Simulation summary

At the MACE-MPA-0 (machine-learned potential) level, Hf3SiO8 (space group #115) shows a volume of 10.9 Å³ per atom.
At the MACE-MPA-0 (machine-learned potential) level, Lu2YLaO6 (space group #123) (remark: without LO-TO splitting) shows a top optical phonon of 787 cm⁻¹.
At the GGA-PBE level, ZrNb2TaSi8 (space group C222) shows an energy of formation of -0.51 eV per atom.
At the GGA-PBEsol level, In3Ag3Au2 (space group #25) shows a volume of 18.7 Å³ per atom.
At the r²SCAN level, InScY2N4 (space group #8) ((001) in-plane biaxial strain of -2%) (remark: without LO-TO splitting) shows a top optical phonon of 616 cm⁻¹.
According to GGA-PBEsol, Al2CoPt (space group #123) has a bulk modulus of 194 GPa.
At the LDA level, Fe6LiP4 (space group #187) (remark: doubtful: it relaxed to a cell whose proportions differ from the given one's by over 8%) shows a theoretical band gap of 0.00 eV.
At the SevenNet-0 (machine-learned potential) level, MgPd (space group Pm-3m) (on the lattice of MgAg) shows a bulk modulus of 49 GPa.